Computed values

crystal & space group & case & method & result \\
\hline
Cd$_2$Ga$_6$S$_{11}$ & C2 & - & r²SCAN & volume 22.7 Å3/atom \\
TiRe$_2$C$_2$ & R-3m & - & r²SCAN & theoretical electronic band gap 0.00 eV \\
CaAu3Al7 & R-3c & interstitial H & r²SCAN & H binding energy (one added atom) -0.17 eV; partial atomic volume of a single added H atom 0.2 Å³; ΔM$_{tot}$ of the cell on adding one H atom 0.00 μ_B \\
Y2GeWO8 & I-4m2 & - & r²SCAN & weighted surface energy of the Wulff shape 0.82 J m⁻²; relative area of the most exposed facet family in the Wulff construction 42 %; Wulff shape flatness 1; degree of elongation of the equilibrium particle shape 1.53; Wulff shape sphericity Ψ 0.90; E$_{form}$ (5 nm NP) -2.800 eV/atom \\
Al3NbO4(PO4)2 & C2 & - & r²SCAN & formation energy -2.89 eV/atom \\
Sn$_4$As$_2$Se & R-3m & - & r2SCAN+rVV10 & volume 25.7 Å3/atom \\
AgZnGaS$_3$ & C222$_1$ & - & HSE & formation energy -0.74 eV/atom \\
CeTh$_7$O$_{16}$ & Fm-3m & (111) face & r²SCAN & adsorption energy (E$_{ad}$) of an intact H$_2$O molecule with the exchange-correlation functional employed -0.70 eV \\
VMo2Si6 & Immm & (013) surface & r²SCAN & vacuum work function 4.51 eV \\
HgScIO$_6$ & P-31c & - & r2SCAN+D4 & shear elastic modulus 24 GPa; elastic modulus 67 GPa \\
VBO$_4$ & I-4 & - & r2SCAN+U & volume 13.9 Å3/atom \\
Pb$_2$La$_2$O$_7$ & Fd-3m & - & r2SCAN+rVV10 & shear elastic modulus 68 GPa; elastic modulus 178 GPa \\
Cs24Sn7As2Te23 & P1 & - & HSEsol & formation energy -0.95 eV/atom \\
Sc$_2$Rh$_3$Hg$_2$ & I4/mmm & - & r²SCAN & theoretical electronic band gap 0.00 eV \\
ScAg3In2 & P-62m & - & r²SCAN & volume 19.9 Å3/atom \\
CaNb2Se4 & Pbcm & - & HSE & theoretical electronic band gap 1.02 eV \\